Computed values

Within DFT-r2SCAN, an ordered alloy with Te on 1 of 16 Si sites in Si (Fd$\bar{3}$m, #227) (neutral Si$_{15}$Te supercell, space group R3m, (111)[11$\bar{2}$] shear, all other stress components relaxed) (remark: the cell distorts with no load, and only one orientation of that was followed; a metastable form, as the cell has a lower one with no load) is found to have a distance between the Si-Si neighbours that the load stretches most (at 10.1% shear strain) of 2.385 Å.